1. Si vacancy with added 3 H near the interface of pseudomorphic Si0.5Ge0.5 on Si(001), 3.4 Å into the Si from interface 1: DFT-HSE06 (remark: one site in one model; one charge is only metastable; this method missed its lab check) E(+1/0) − E_V, with E_V of Si0.5Ge0.5 -0.29 eV
2. normal Si–Si bond plus one extra F atom near the interface of SiO2 with Si0.5Ge0.5(001) pseudomorphically strained to Si, 1.6 Å into the Si0.5Ge0.5 from interface 1: TASK (remark: one site in one model; its depth differs with its charge; the same calculation in HSE06 missed its lab check) E(+1/-1) − E_V, with E_V of Si0.5Ge0.5 0.08 eV